formula, space group, case, method, result
Ca3BeTiN4, Pnna, "gap: HSE06, wavelength: 589, thickness: 500", DFT (PBEsol), calculated Kane energy parameter of the lowest vertical band-to-band transition 0.00 eV
rhombohedral NbSeCl, R3m, -, r2SCAN+D4, mass per unit volume 5.12 g cm⁻³; formation energy with respect to competing phases 49 meV/atom
hexagonal Li2ZnSi, P63/mmc, -, r2SCAN meta-GGA, net spin moment 0.00 μ_B/atom
rhombohedral Ba2LuBiO6, R-3, -, r2SCAN meta-GGA, E_form -2.68 eV per atom